Within perturbation theory (r²SCAN), GeI$_2$La$_2$ [R-3m, no. 166] (temperature: 900, bands: hse06, carriers: electrons, doping: 19) is found to have a high-frequency dielectric constant used as input to AMSET of 10.2.

Within perturbation theory (r²SCAN), In$_3$S$_3$Tl [Pnnm, no. 58] (temperature: 300, bands: hse06, carriers: electrons, doping: 19) is found to have a high-frequency dielectric constant used as input to AMSET of 9.2.

Within perturbation theory (r²SCAN), AuSbTe [C2/c, no. 15] (temperature: 600, bands: hse06, carriers: electrons, doping: 19) is found to have a high-frequency dielectric constant used as input to AMSET of 36.9.

ordered Mg$_{0.25}$Zn$_{0.75}$Sb [P2$_1$, no. 4] (temperature: 600, bands: hse06, carriers: holes, doping: 19) was studied in perturbation theory (r²SCAN), where its high-frequency dielectric constant used as input to AMSET equals 19.1.

InTe$_6$Y$_3$ [Cmc2$_1$, no. 36] (temperature: 900, bands: hse06, carriers: holes, doping: 19) was studied in perturbation theory (r²SCAN), where its high-frequency dielectric constant used as input to AMSET equals 9.0.

Within perturbation theory (r²SCAN), mercury indium selenide (HgIn$_2$Se$_4$) [P-42m, no. 111] (temperature: 600, bands: hse06, carriers: holes, doping: 19) is found to have a high-frequency dielectric constant used as input to AMSET of 7.7.

Ga$_4$O$_8$Sn [C2/m, no. 12] was studied in perturbation theory (r²SCAN), where its high-frequency dielectric constant used as input to AMSET equals 3.6.

Within perturbation theory (r²SCAN), ordered In$_{0.5}$Ga$_{0.5}$Te [Cm, no. 8] is found to have a high-frequency dielectric constant used as input to AMSET of 9.0.

Within perturbation theory (r²SCAN), Al$_2$Sb$_4$SnZn [I-42m, no. 121] (temperature: 600, bands: hse06, carriers: holes, doping: 19) is found to have a high-frequency dielectric constant used as input to AMSET of 13.0.

As$_2$CdHgP$_2$ [P4$_1$, no. 76] (temperature: 600, bands: hse06, carriers: electrons, doping: 19) was studied in perturbation theory (r²SCAN), where its high-frequency dielectric constant used as input to AMSET equals 11.6.

ordered SnTe$_{0.2}$S$_{0.8}$ [Cmc2$_1$, no. 36] (temperature: 600, bands: hse06, carriers: holes, doping: 19) was studied in perturbation theory (r²SCAN), where its high-frequency dielectric constant used as input to AMSET equals 13.1.

AlCuHg$_2$Te$_4$ [Pmn2$_1$, no. 31] was studied in perturbation theory (r²SCAN), where its high-frequency dielectric constant used as input to AMSET equals 10.7.

Within perturbation theory (r²SCAN), silver indium ditelluride (AgInTe$_2$) [Pna2$_1$, no. 33] (temperature: 900, bands: hse06, carriers: holes, doping: 19) is found to have a high-frequency dielectric constant used as input to AMSET of 9.1.

Cu$_3$HfNaSe$_4$ [P-43m, no. 215] (temperature: 900, bands: hse06, carriers: electrons, doping: 19) was studied in perturbation theory (r²SCAN), where its high-frequency dielectric constant used as input to AMSET equals 5.8.

Within perturbation theory (r²SCAN), scandium sesquiselenide (Sc$_2$Se$_3$) [Fddd, no. 70] (temperature: 900, bands: hse06, carriers: electrons, doping: 19) is found to have a high-frequency dielectric constant used as input to AMSET of 8.4.

Ag3Ge5P6 [I-43m] (temperature: 900, bands: hse06, carriers: holes, doping: 19) was studied in perturbation theory (r²SCAN), where its high-frequency dielectric constant used as input to AMSET equals 15.9.

Within perturbation theory (r²SCAN), AlGaIn2SiTe4 [P1] (temperature: 600, bands: hse06, carriers: holes, doping: 19) is found to have a high-frequency dielectric constant used as input to AMSET of 9.4.

CdSbAs [I212121] (temperature: 600, bands: hse06, carriers: holes, doping: 19) was studied in perturbation theory (r²SCAN), where its high-frequency dielectric constant used as input to AMSET equals 15.4.